Computed values

Compound  Space group  Case  Method  Remark  Result  experiment
CoNi  Pmma  at a pressure of 20 GPa  PBEsol  doubtful  spin-orbit-induced magnetic anisotropy energy (positive for an easy axis) 0.000 meV atom⁻¹; MAE per unit volume (positive for easy-axis anisotropy) 0.000 MJ/m³  Co0.5Ni0.5 (alloy, Fm-3m) at ambient pressure: magnetic anisotropy constant = -0.0108 MJ/m³ (293 K, K1; composition in %)
MnPtCu<sub>2</sub>  P4/mmm  at a pressure of 7.5 GPa  PBEsol  doubtful  spin-orbit-induced magnetic anisotropy energy (positive for an easy axis) -0.322 meV atom⁻¹; MAE per unit volume (positive for easy-axis anisotropy) -4.142 MJ/m³  -
VPt<sub>3</sub>  I4/mmm  cell parameters taken from VAg<sub>3</sub>  PBEsol  doubtful  spin-orbit-induced magnetic anisotropy energy (positive for an easy axis) -0.024 meV atom⁻¹  -
Co<sub>3</sub>Ni  P4/mmm  -  LDA  -  spin-orbit-induced magnetic anisotropy energy (positive for an easy axis) 0.003 meV atom⁻¹; MAE per unit volume (positive for easy-axis anisotropy) 0.044 MJ/m³; orbital moment m<sub>orb</sub> of the most strongly magnetic element 0.070 Bohr magnetons; ν<sub>H</sub> 0.294; longitudinal sound velocity v<sub>l</sub> (polycrystalline) 6.712 km s⁻¹; transverse wave speed c<sub>T</sub> in a polycrystalline solid 3.626 km s⁻¹  -
Sc2MnCuC  P4/mmm  -  PBEsol  not the ground state; doubtful  spin-orbit-induced magnetic anisotropy energy (positive for an easy axis) -0.057 meV atom⁻¹  -
CuFePb  P4/nmm  cell parameters taken from CuFeSb  PBEsol  doubtful  spin-orbit-induced magnetic anisotropy energy (positive for an easy axis) 0.041 meV atom⁻¹; MAE per unit volume (positive for easy-axis anisotropy) 0.427 MJ/m³  -
FeCu2Au  R-3m  -  PBEsol  doubtful: the k-mesh, or the interpolation on it, may be too coarse  spin-orbit-induced magnetic anisotropy energy (positive for an easy axis) 0.055 meV atom⁻¹; MAE per unit volume (positive for easy-axis anisotropy) 0.671 MJ/m³  -
CaCoSb<sub>2</sub>  P4/nmm  at a pressure of 6 GPa  LDA  doubtful: differences from other cells or methods may come from unequal k-meshes, smearings or other settings  spin-orbit-induced magnetic anisotropy energy (positive for an easy axis) 0.010 meV atom⁻¹; MAE per unit volume (positive for easy-axis anisotropy) 0.080 MJ/m³  -